According to DFT-r2SCAN, NaAuO2 (Cmcm) has an average QTAIM charge of Na of 0.89 e, an average QTAIM charge of Au of 1.09 e and an average QTAIM charge of O of -0.99 e.
At the DFT-r2SCAN level, lithium palladium gold oxide (LiPdAu$_2$O$_4$) (C2/m) shows an average QTAIM charge of Li of 0.90 e, an average QTAIM charge of Pd of 1.49 e, an average QTAIM charge of Au of 0.62 e and an average QTAIM charge of O of -0.91 e.
At the r²SCAN+U level, Pb2InNpBr8 (P2/m) shows an average QTAIM charge of Pb of 1.24 e, an average QTAIM charge of In of 0.76 e, an average QTAIM charge of Np of 2.00 e and an average QTAIM charge of Br of -0.66 e.
According to r²SCAN+rVV10, intermetallic La$_3$PtBi (Pnma) has an average QTAIM charge of La of 1.28 e, an average QTAIM charge of Pt of -2.17 e and an average QTAIM charge of Bi of -1.67 e.
According to DFT-r2SCAN, NiRh3Ge4 (Pm) has an average QTAIM charge of Ni of -0.07 e, an average QTAIM charge of Rh of -0.45 e and an average QTAIM charge of Ge of 0.35 e.
According to DFT-r2SCAN, intermetallic TiPd$_4$Zn$_5$ (P4/mmm) has an average QTAIM charge of Ti of 1.10 e, an average QTAIM charge of Pd of -0.51 e and an average QTAIM charge of Zn of 0.19 e.
At the DFT-r2SCAN level, hafnium(III) nitride (P6$_3$/mmc) shows an average QTAIM charge of Hf of 1.92 e and an average QTAIM charge of N of -1.92 e.
At the DFT-r2SCAN level, intermetallic Y$_2$NbPt$_9$ (P4/mmm) shows an average QTAIM charge of Y of 1.80 e, an average QTAIM charge of Nb of 1.75 e and an average QTAIM charge of Pt of -0.60 e.